Simulation summary

- NiAuSn2 in P-3m1: rSCAN density of states within about 0.2 eV of the Fermi energy 0.444 states/eV per atom, mean magnitude of the group velocity on the Fermi surface 7.524 10⁵ m/s
- tetragonal TeSe in P4/mmm, No. 123, (110) facet, slab thickness = 14.3 Å: optB88-vdW (remark: doubtful) density of states within about 0.2 eV of the Fermi energy 0.711 states/eV per atom
- trigonal HfSeTe in P-3m1, No. 164, sheet, number of layers: 2: PBE+D3(BJ) density of states within about 0.2 eV of the Fermi energy 0.225 states/eV per atom
- orthorhombic Zr4CN in Cmmm, No. 65, (010) facet, slab thickness = 3.8 Å: PBEsol density of states within about 0.2 eV of the Fermi energy 0.976 states/eV per atom
- trigonal TaMoN2 in P-3m1, No. 164, (10-10) facet, slab thickness = 10.0 Å: PBE density of states within about 0.2 eV of the Fermi energy 0.421 states/eV per atom
- C54 TiSi2 in Fddd, (001) surface, 8.5 Å film: PBEsol density of states within about 0.2 eV of the Fermi energy 0.737 states/eV per atom
- WMo5 in P2/m, (100) surface, 5.4 Å film: PBEsol density of states within about 0.2 eV of the Fermi energy 1.230 states/eV per atom
- monoclinic ordered PdSi0.5Ge0.5 in P21, No. 4, (001) facet, slab thickness = 21.4 Å: PBE density of states within about 0.2 eV of the Fermi energy 0.357 states/eV per atom
- TiAl, (110) film, about 8 Å thick ({100} on the underlying cubic axes), with Hg for the outermost Al: LDA density of states within about 0.2 eV of the Fermi energy 1.211 states/eV per atom, largest local spin magnetic moment μ_spin 0.000 μ_B
- Ta2SnSe6 in C2/m: PBE+D3(BJ) density of states within about 0.2 eV of the Fermi energy 0.335 states/eV per atom
- CrFe2 in P-3m1, (10-10) surface, 13.7 Å film: r2SCAN (remark: doubtful) density of states within about 0.2 eV of the Fermi energy 0.839 states/eV per atom, spin polarisation near the Fermi level 15.23 %, largest local spin magnetic moment μ_spin 2.703 μ_B
- L10 FePd in P4/mmm, (110) surface, 3.8 Å film: BLYP density of states within about 0.2 eV of the Fermi energy 0.983 states/eV per atom, spin polarisation near the Fermi level -69.47 %, largest local spin magnetic moment μ_spin 3.129 μ_B
- BeSiCTe in R3m, sheet, 2 layers: r2SCAN+D3(BJ) density of states within about 0.2 eV of the Fermi energy 0.163 states/eV per atom
- monoclinic NbMoS4 in Cm, No. 8, sheet, number of layers: 2: PBE+D3(BJ) density of states within about 0.2 eV of the Fermi energy 0.492 states/eV per atom
- tetragonal LaNiBN in P4/nmm, No. 129, (001) facet, slab thickness = 7.4 Å: r2SCAN density of states within about 0.2 eV of the Fermi energy 0.557 states/eV per atom
- hexagonal HfMoN2 in P-6m2, No. 187, (11-20) facet, slab thickness = 5.9 Å: PBE density of states within about 0.2 eV of the Fermi energy 0.608 states/eV per atom